First-principles data

| Crystal | Space group | Case | Method | Remark | Result |
|---|---|---|---|---|---|
| PtAgCu2 | P4/mmm | - | DFT-LDA | doubtful: it includes the strain energy of another functional's geometry | formation energy per atom -0.03 eV atom⁻¹ |
| FePd3Au(001) | C2/c | 4.5 Å slab | r2SCAN meta-GGA | - | net spin moment 0.86 μB/atom |